Task: estimate the r²SCAN result for hafnium at a substitutional site in fcc Pa (sublattice concentration 1/27).
Answer: electronic density of states near the Fermi level (within about 0.4 eV) 1.679 states/eV per atom

Q: What does r²SCAN give for a neutral arsenic antisite on the phosphorus site in Ni2PAs (C2/m, monoclinic) (32-atom host supercell)?
A: The electronic density of states near the Fermi level (within about 0.4 eV) is 0.442 states/eV per atom.

Task: estimate the GGA-PBEsol result for TiPdSi2 (P21/m, monoclinic).
Answer: electronic density of states near the Fermi level (within about 0.4 eV) 0.413 states/eV per atom

Q: What does GGA-PBE give for CsCl-type AuMg?
A: The electronic density of states near the Fermi level (within about 0.4 eV) is 0.287 states/eV per atom.

Q: What does r²SCAN give for GaAlSb2 (C2/m, monoclinic) (remark: doubtful)?
A: The electronic density of states near the Fermi level (within about 0.4 eV) is 0.364 states/eV per atom.

Task: estimate the GGA-PBEsol result for Mn3In (P-6m2, hexagonal) (remark: doubtful).
Answer: electronic density of states near the Fermi level (within about 0.4 eV) 1.237 states/eV per atom, spin polarization P close to the Fermi level 0.06 % and maximum local spin moment 2.426 μB

Task: estimate the r²SCAN result for the neutral scandium vacancy in L12 ScIn3 (32-atom host supercell).
Answer: electronic density of states near the Fermi level (within about 0.4 eV) 0.419 states/eV per atom

Task: estimate the GGA-PBEsol result for Fe3Ni3O8 (R-3m, rhombohedral) (remark: doubtful).
Answer: electronic density of states near the Fermi level (within about 0.4 eV) 0.683 states/eV per atom, spin polarization P close to the Fermi level -82.36 % and maximum local spin moment 1.335 μB

Task: estimate the GGA-PBEsol result for Ga4P3N (P-43m) (remark: doubtful).
Answer: electronic density of states near the Fermi level (within about 0.4 eV) 0.043 states/eV per atom

Task: estimate the GGA-PBEsol result for W2S3O3 (Fmmm, orthorhombic).
Answer: electronic density of states near the Fermi level (within about 0.4 eV) 0.313 states/eV per atom

Q: What does DFT-LDA give for HfTiS2Se2 (Pm) (remark: doubtful)?
A: The electronic density of states near the Fermi level (within about 0.4 eV) is 0.194 states/eV per atom.

Task: estimate the r²SCAN result for RuNbO4 (Cmmm, orthorhombic).
Answer: electronic density of states near the Fermi level (within about 0.4 eV) 0.588 states/eV per atom

Task: estimate the RPBE result for a neutral magnesium antisite on the zirconium site in MgCu2ZrC2 (P4/mmm, tetragonal) (24-atom host supercell).
Answer: electronic density of states near the Fermi level (within about 0.4 eV) 0.434 states/eV per atom

Task: estimate the GGA-PBEsol result for oxygen on the nitrogen site (next to 6 W) in W2MoN3 (P-6m2, hexagonal) ((0001)-oriented, in-plane biaxial strain of +2%, 1 of 12 sites doped).
Answer: electronic density of states near the Fermi level (within about 0.4 eV) 0.534 states/eV per atom

Task: estimate the r2SCAN+D3(BJ)-ATM result for HfTe2 (P-3m1, trigonal) (-2% biaxial strain in the (0001) plane).
Answer: electronic density of states near the Fermi level (within about 0.4 eV) 0.241 states/eV per atom

Q: What does PW91 give for Ag5NiSn2 (Pmm2, orthorhombic)?
A: The electronic density of states near the Fermi level (within about 0.4 eV) is 0.410 states/eV per atom.